## As1 H1 Na2 O4 [P21, No. 4]
HSE06 results
theoretical band-gap energy: 5.66 eV

## Na3 S6 Sr2 U1 [C2/m, No. 12]
HSE06 results
theoretical band-gap energy: 2.87 eV

## Ag1 Cu1 F5 [P-1, No. 2]
HSE06 results
theoretical band-gap energy: 2.05 eV

## Au1 Ba4 Pt1 [P4/mmm, No. 123]
r²SCAN results
theoretical band-gap energy: 0.00 eV

## C6H6ClN5 [P21, No. 4]
HSE06 results
theoretical band-gap energy: 3.93 eV

## Cr2 Fe1 S3 Se1 [Imm2, No. 44]
HSE06 results
theoretical band-gap energy: 1.36 eV

## Bi1 Se3 Sn2 Y6 [C2/m, No. 12]
r2SCAN+rVV10 results
theoretical band-gap energy: 0.00 eV

## Co1 Ni2 Sr1 [R-3m, No. 166]
r²SCAN results
theoretical band-gap energy: 0.00 eV

## MgRuB4 [Pbam]
r²SCAN results
theoretical band-gap energy: 0.00 eV

## Ce3 O8 Pu1 [Cmmm, No. 65]
r²SCAN results
theoretical band-gap energy: 0.96 eV

## Se1 Sn1 Te1 [C2/m, No. 12]
HSE06 results
theoretical band-gap energy: 0.32 eV

## Li2 Mg3 O6 Ti1 [C2/m, No. 12]
HSE06 results
theoretical band-gap energy: 4.75 eV

## Br8 O1 Pa2 [Immm, No. 71]
HSE06 results
theoretical band-gap energy: 3.23 eV

## Cu2 O5 Se1 [C2/c, No. 15]
HSE06 results
theoretical band-gap energy: 3.21 eV

## CsF·2H2O [Pmc21, No. 26]
HSE06 results
theoretical band-gap energy: 7.13 eV

## Bi1 Np1 O6 Sr1 [P-31c, No. 163]
HSE06 results
theoretical band-gap energy: 2.88 eV

## Ga1 K2 Li1 Sb2 [Ibam, No. 72]
HSE06 results
theoretical band-gap energy: 0.94 eV

## Ni8 Zn3 Zr1 [P3m1, No. 156]
r²SCAN results
theoretical band-gap energy: 0.00 eV

## Cl1 Te1 Tl3 [C2/m, No. 12]
r2SCAN+rVV10 results
theoretical band-gap energy: 1.21 eV

## H1 I1 S1 Zr1 [R3m, No. 160]
HSE06 results
theoretical band-gap energy: 2.56 eV

## Ge1 Si1 Zr1 [Cmcm, No. 63]
r²SCAN results
theoretical band-gap energy: 0.00 eV

## Ag1 Cu1 Ga1 In1 Te4 [I-4, No. 82]
HSE06 results
theoretical band-gap energy: 1.10 eV

## Cl1 O3 Tl1 U1 [P21/m, No. 11]
HSE06 results
theoretical band-gap energy: 3.46 eV

## Ba2 Cl6 Mg1 [P21/c, No. 14]
r2SCAN+rVV10 results
theoretical band-gap energy: 6.25 eV

## Am1 Cs2 F8 [I4/mmm, No. 139]
HSE06 results
theoretical band-gap energy: 2.48 eV

## Ce2 Rb3 Se6 Tl1 [C2/m, No. 12]
r2SCAN+rVV10 results
theoretical band-gap energy: 0.57 eV

## monoclinic Y2MoO6
GW (G0W0@r2SCAN) results
theoretical band-gap energy: 4.18 eV

## CmI2Cl [C2/m, No. 12]
HSE06 results
theoretical band-gap energy: 3.87 eV

## Pd3 Se4 Sr1 [Pm-3n, No. 223]
HSE06 results
theoretical band-gap energy: 0.00 eV

## Pb3 Sc5 [P63/mcm, No. 193]
r²SCAN results
theoretical band-gap energy: 0.00 eV

## potassium phosphide [P63/mmc, No. 194]
HSE06 results
theoretical band-gap energy: 0.88 eV

## Ag1 Cu2 Ge1 Se4 [I-42m, No. 121]
r²SCAN results
theoretical band-gap energy: 0.00 eV